{"formula": "HfW7", "sg": "C2/m", "xc": "r2SCAN", "average volume per atom [A^3/atom]": 16.4}
{"formula": "SrSc2O4", "sg": "Fd-3m", "xc": "r2SCAN", "formation energy [eV atom⁻¹]": -3.58}
{"formula": "Ba2SeF2", "sg": "I4/mmm", "xc": "HSE06", "theoretical lowest direct bandgap [eV]": 3.84}
{"formula": "(NH4)3KSn4F12", "sg": "R3", "xc": "HSE06", "theoretical energy gap [eV]": 4.86}